CuBiLa2Se5 (#36); r2SCAN+rVV10; stiffness coefficient c44 19.5 GPa; stiffness coefficient c55 48.4 GPa; stiffness coefficient c66 26.4 GPa
ZnRu2U (#123); DFT-r2SCAN; magnetic moment per atom 0.08 Bohr magnetons per atom
ZnSnSbAs (Cc); r2SCAN+rVV10 shifted to the HSE06 gap; calculated E_onset − Eg 0.16 eV; optical absorption edge at 10 μm⁻¹ (direct transitions only) 1.68 eV; α_direct at λ = 589 nm 38 per μm; ideal solar cell efficiency for a 0.5 μm thick absorber with direct absorption only 13.9 %
Sc8IrAg2 (C2/m); DFT-r2SCAN; Fermi-level DOS including spin-orbit effects 0.45 per eV per atom
triclinic NiBiO3; r2SCAN+U shifted to the HSE06 gap; RI at 589 nm (vibration direction 17° from a) 2.97; n at 589 nm along the indicatrix axis 13° from the crystallographic c axis 3.26; index of refraction at 17° to the b-axis for a wavelength of 589 nm 3.43
PuBaLiO5 (#15); r2SCAN+U; dNN(Pu–O) 1.92 Å; dNN(Li–O) 2.00 Å; dNN(Ba–O) 2.58 Å
GeTeSe (#1); r2SCAN+rVV10; m*h,a 0.31 m_e; hole mass along an axis tilted 19° from [011] 4.1 m_e; hole mass along an axis tilted 14° from [01−1] 7.5 m_e
Ba2InZrTe5 (Cmc21); r2SCAN+rVV10; occupied Zr 4d band center relative to the Fermi level -2.66 eV; 5s-projected electron count per Te site in the occupied bands 1.8; occupied Te 5s band center relative to the Fermi level -11.60 eV; 5p-projected electron count per Te site in the occupied bands 4.8; occupied Te 5p band center relative to the Fermi level -3.15 eV
AlMg (#51); DFT-r2SCAN; reflectance (λ = 450 nm) 87 %; reflectance (λ = 550 nm) 86 %; reflectance (λ = 633 nm) 86 %; reflectance (λ = 650 nm) 85 %
CaFe2O10As2 (#12); r2SCAN+U shifted to the HSE06 gap; calculated E_onset − Eg 0.15 eV; optical absorption edge at 10 μm⁻¹ (direct transitions only) 2.51 eV; α_direct at λ = 589 nm 0.00 per μm; ideal solar cell efficiency for a 0.5 μm thick absorber with direct absorption only 18.5 %
C14H18N2O4S (#2); r2SCAN + spin-orbit coupling; valence-band spin-splitting energy 0.00 meV; valence-band spin-splitting strength αv 0.00 eV Å; spin splitting of the conduction band 0.00 meV; SOC-induced spin-splitting parameter α (conduction band) 0.00 eV Å
Np3Ba2S8 (#12); r2SCAN+rVV10; atomic volume 30.4 A^3/atom
MoW6Nb (#65); DFT-r2SCAN; dNN(Nb–W) 2.75 Å; dNN(W–Mo) 2.75 Å; shortest W–W distance 2.75 Å
In2ZnPd2 (#164); DFT-r2SCAN; 4d-projected electron count per Pd site in the occupied bands 9.4; occupied Pd 4d band center relative to the Fermi level -3.25 eV; 3d-projected electron count per Zn site in the occupied bands 10; occupied Zn 3d band center relative to the Fermi level -7.31 eV; 5s-projected electron count per In site in the occupied bands 1.1; occupied In 5s band center relative to the Fermi level -6.02 eV
Sn3Pt4NiSr2 (#115); DFT-r2SCAN; calculated density 10.3 g/cm³
RhSr2H5 (#107); DFT-r2SCAN; atomic volume 13.8 A^3/atom
Pd4Ti3As4 (#6); DFT-r2SCAN; density of states at the Fermi level 0.19 per eV per atom
Au2RhY (#139); DFT-r2SCAN; mean interband ε″ (800–2500 nm) 25
V2TiBaO8 (#164); DFT-r2SCAN; rigidity modulus 36.6 GPa; E 94.7 GPa; Poisson coefficient 0.30; calculated density 3.69 g/cm³; K 73.6 GPa; universal anisotropic index 0.59
SnZnTl2S4 (#121); r2SCAN + spin-orbit coupling; valence-band spin-splitting energy 0.00 meV; spin splitting of the conduction band 0.00 meV; SOC-induced spin-splitting parameter α (conduction band) 0.09 eV Å
PrLaLi2O2Te2 (#99); r2SCAN shifted to the HSE06 gap; zero-frequency electronic refractive index 2.40; high-frequency relative permittivity 5.74; refractive index n (λ = 589 nm) 2.54; birefringence Δn at long wavelengths 0.076; 589 nm birefringence 0.095; Abbe's number 13
Zn2Co5Mn (#139); DFT-r2SCAN; shortest Co–Co distance 2.44 Å; dNN(Mn–Co) 2.44 Å; dNN(Co–Zn) 2.51 Å
Pr2Cu2Cd (C2/m); DFT-r2SCAN; enthalpy of formation -0.26 eV atom⁻¹
CuPt4Mg3 (#123); DFT-r2SCAN; intraband plasma frequency 5.98 eV; root-mean-square Fermi velocity 9.13 ×10⁵ m/s; ρλ 13.2 ×10⁻¹⁶ Ω m²; smallest intraband plasma frequency 5.75 eV; max. plasma freq. 6.09 eV; resistivity scaling figure of merit ρλ for the best axis 13.0 ×10⁻¹⁶ Ω m²